BaAl<sub>4</sub>O<sub>7</sub> [Pmn2<sub>1</sub>], Al vacancy defect, Wyckoff position 4b at (0.25, 0.18, 0.47), most favourable chemical potential limit for the defect
functional: r²SCAN with HSE06 band edges
remark: further charges may be stable
energy of formation for net charge +2 with the electron chemical potential at the VBM: 2.15 eV
energy of formation for net charge +1 with the electron chemical potential at the VBM: 3.01 eV
energy of formation for net charge 0 with the electron chemical potential at the VBM: 4.95 eV
energy of formation for net charge -1 with the electron chemical potential at the VBM: 7.09 eV
energy of formation for net charge -2 with the electron chemical potential at the VBM: 10.11 eV
energy of formation for net charge -3 with the electron chemical potential at the VBM: 12.84 eV

cinnabar-type HgSe [P3<sub>2</sub>21], Ag-on-Hg substitution, under the most favorable growth conditions for the defect
functional: r²SCAN+rVV10 with HSE06 band edges
remark: further charges may be stable
energy of formation for net charge +1 with the electron chemical potential at the VBM: 0.51 eV
energy of formation for net charge 0 with the electron chemical potential at the VBM: 0.81 eV
energy of formation for net charge -1 with the electron chemical potential at the VBM: 0.99 eV

MgSeO<sub>3</sub> [Pnma], Li-on-Mg substitution, under the most favorable growth conditions for the defect
functional: r²SCAN with HSE06 band edges
remark: further charges may be stable
energy of formation for net charge 0 with the electron chemical potential at the VBM: 1.58 eV
energy of formation for net charge -1 with the electron chemical potential at the VBM: 2.60 eV

Sr<sub>2</sub>Si<sub>2</sub>Se<sub>5</sub> [P2<sub>1</sub>/c], Se vacancy defect, 4e position (0.09, 0.08, 0.94), grown under conditions most conducive to this defect
functional: r²SCAN+rVV10 with HSE06 band edges
remark: further charges may be stable
energy of formation for net charge +2 with the electron chemical potential at the VBM: 0.01 eV
energy of formation for net charge +1 with the electron chemical potential at the VBM: 0.90 eV
energy of formation for net charge 0 with the electron chemical potential at the VBM: 1.35 eV
energy of formation for net charge -1 with the electron chemical potential at the VBM: 3.66 eV
energy of formation for net charge -2 with the electron chemical potential at the VBM: 6.04 eV

Pr2(HPO3)3·H2O [P21/c], Hf on Pr's site, site 4e at 0.09 0.21 0.46, in equilibrium with the phases into which the crystal would decompose
functional: r²SCAN with HSE06 band edges
energy of formation for net charge +1 with the electron chemical potential at the VBM: -2.54 eV
energy of formation for net charge 0 with the electron chemical potential at the VBM: 3.27 eV
energy of formation for net charge -1 with the electron chemical potential at the VBM: 7.71 eV
energy of formation for net charge -2 with the electron chemical potential at the VBM: 14.39 eV
energy of formation for net charge -3 with the electron chemical potential at the VBM: 20.12 eV

Bi<sub>2</sub>Se<sub>3</sub> [C2/m], interstitial H atom, under the most favorable growth conditions for the defect
functional: r²SCAN+rVV10 with HSE06 band edges
energy of formation for net charge +1 with the electron chemical potential at the VBM: 0.40 eV
energy of formation for net charge 0 with the electron chemical potential at the VBM: 1.24 eV
energy of formation for net charge -1 with the electron chemical potential at the VBM: 2.42 eV

stannite-type Cu<sub>2</sub>MgSnS<sub>4</sub>, S vacancy defect, under the most favorable growth conditions for the defect
functional: r²SCAN with HSE06 band edges
remark: further charges may be stable
energy of formation for net charge 0 with the electron chemical potential at the VBM: 1.22 eV

ZnTe [P63mc], interstitial H, in the growth that favours it most
functional: r²SCAN+rVV10 with HSE06 band edges
energy of formation for net charge +1 with the electron chemical potential at the VBM: 1.33 eV
energy of formation for net charge -1 with the electron chemical potential at the VBM: 3.25 eV